First-principles data

1. gaseous BCl2(OH), name: dichloro(hydroxy)borane: PBE0-D3(BJ)//ωB97X-D3(BJ) (remark: not checked against measurements) vertical ionisation energy (VIE) 11.46 eV, first adiabatic ionization energy 11.03 eV
2. gaseous Rh(EtCp)(C2H4)2, name: (ethylcyclopentadienyl)bis(ethylene)rhodium: ωB97M-V//ωB97X-D3(BJ) (remark: not checked against measurements) vertical ionisation energy (VIE) 7.22 eV, first adiabatic ionization energy 6.64 eV
3. gaseous Ni(MeCp), name: (methylcyclopentadienyl)nickel: CCSD(T)//ωB97X-D3(BJ) vertical ionisation energy (VIE) 6.70 eV
4. gaseous Ni(NMe2), name: (dimethylamido)nickel: r2SCAN-D4//ωB97X-D3(BJ) (remark: not checked against measurements; the double hybrid and the other functionals disagree) vertical ionisation energy (VIE) 6.88 eV, first adiabatic ionization energy 6.88 eV
5. gaseous SnFI, name: fluoroiodotin: ωB97M-V//ωB97X-D3(BJ) (remark: not checked against measurements) vertical ionisation energy (VIE) 9.56 eV, first adiabatic ionization energy 9.10 eV, electron affinity (adiabatic) 1.56 eV
6. gaseous Cu(OEt), name: ethoxocopper: PBE0-D3(BJ)//ωB97X-D3(BJ) (remark: not checked against measurements) vertical ionisation energy (VIE) 8.23 eV, first adiabatic ionization energy 8.05 eV, vertical EA 1.00 eV, electron affinity (adiabatic) 1.10 eV, negative-ion vertical detachment energy 1.21 eV
7. gaseous SnF4(NMe3), name: tetrafluoro(trimethylamine)tin: r2SCAN-D4//ωB97X-D3(BJ) (remark: not checked against measurements) vertical ionisation energy (VIE) 10.89 eV, first adiabatic ionization energy (cation fragmented but still loosely held together) 8.74 eV, vertical EA 0.19 eV, electron affinity (adiabatic) 1.48 eV, negative-ion vertical detachment energy 2.79 eV
8. gaseous MoHF3, name: trifluorohydridomolybdenum: CCSD(T)//ωB97X-D3(BJ) (remark: not checked against measurements) vertical ionisation energy (VIE) 9.88 eV, first adiabatic ionization energy 9.54 eV, vertical EA 0.54 eV, electron affinity (adiabatic) 1.51 eV, negative-ion vertical detachment energy 2.56 eV